First-principles data

Within r2SCAN, O vacancy in low-density a-InGaZnO4 (density 5.24 g/cm³) (number of atoms: 168, sample index: 4) (remark: a learned potential made the glass; not checked against measurements; the RPA puts such levels lower in energy) is found to have a transition level below conduction band (+2/0, between each charge's most stable site) of -0.37 eV.